[r²SCAN+rVV10] HgGa2Te2Br4 (space group P2/m): formation energy from the elements = -0.63 eV atom⁻¹
[rev-vdW-DF2] As2O (space group Pmn2_1): net magnetic moment μ = 0.00 μ_B/atom
[r²SCAN, averaged at 300 K] LiInSe (space group Aem2): direction-averaged hole mass = 0.42 m_e
[r²SCAN+U] K2AgFeF6 (space group Fm-3m): polar well depth = 0.0 meV/atom, polarisation reversal barrier = 0.0 meV/atom
[evGW0 from r²SCAN] CaNbO2N (space group Pmc2_1): smallest direct gap from eigenvalue self-consistent GW0 = 3.33 eV
[anisotropic Eliashberg theory in PBEsol] rocksalt TaC: critical temperature within the anisotropic Migdal–Eliashberg formalism = 7.8 K; vs lab value: superconducting temperature = 10.2 K
[r²SCAN, of the electrons alone, at long wavelengths] ZnNi(CN)4 (space group P4_2/mcm): n = 1.637, optical anisotropy Δn = 0.135
[Boltzmann equation in PET-MAD, on a structure that the potential relaxed and DFT didn't] La2ZnO2S2 (space group P4_2/nmc), temperature: 300: MLIP-BTE ⟨κ_lat⟩ at 300 K = 7.26 W/(m·K), largest principal value of the lattice thermal conductivity tensor at 300 K (machine learning interatomic potential, phonon BTE) = 9.42 W/(m·K), smallest principal value of the MLIP-based BTE lattice thermal conductivity tensor at 300 K = 2.95 W/(m·K), ratio of maximum to minimum directional lattice thermal conductivity at 300 K from the Boltzmann transport equation with a machine learning interatomic potential = 3.19, average lattice thermal conductivity without isotope scattering at 300 K from the Boltzmann transport equation with a machine-learned interatomic potential = 7.35 W/(m·K), mean ratio of phonon linewidth to phonon frequency at 300 K from the Boltzmann equation with MLIP force constants = 1.6 %